Computed values

Sb2Se2Te (R3m), ultrathin sheet, thickness of 3 layers
functional: r2SCAN+D3(BJ)
remark: doubtful: it includes the strain energy of another functional's geometry
cleavage energy: 0.35 J/m^2

SrMg2CS (P3m1), neutral S vacancy, 30-atom cell, from the pure elements
functional: MACE-MPA-0+D3(BJ) (machine-learned potential)
ΔEf: 4.38 eV

Ge2PdPt (P21/m), (010) surface, film thickness 7.3 Å
functional: PW91
remark: doubtful: it includes the strain energy of another functional's geometry
surface energy γ: 1.10 J/m^2

ordered InAs0.5P0.25Sb0.25 (I-4)
functional: DFT-PBEsol
maximum phonon frequency at Γ (simulation cell): 290.9 cm-1
enthalpy of mixing ΔH_mix from the I-42m end members In4P3Sb and In4As3Sb: 3.188 meV per atom

AlN6Sc5 (C2/m), (100) surface, film thickness 19.9 Å
functional: HSE06+D3(BJ)
ionization energy: 3.85 eV

strontium manganite (P63/mmc)
functional: MACE-MPA-0 (machine-learned potential)
remark: not the ground state
mean atomic volume: 12.9 Å3/atom

ordered Ga0.5Al0.5As (Cm), bismuth incorporated on the arsenic sublattice (site 4 of 4), -0.8% biaxial strain in the (100) plane ({0001} of the parent hexagonal lattice), 1 in 16 substituted
functional: DFT-PBEsol
theoretical largest energy gap near the Fermi level: 0.547 eV
theoretical E_gap (HOMO-LUMO): 0.547 eV

N5NbTi4 (Immm), oxygen incorporated on the nitrogen sublattice (site 3 of 3), O doping level: 20%
functional: LAK
N(E) within ~0.4 eV of EF: 0.491 states/eV per atom